## Hf₄AsSnN₂ in P-6m2
r²SCAN results
electrical resistivity at 300 K: 21.8 uOhm cm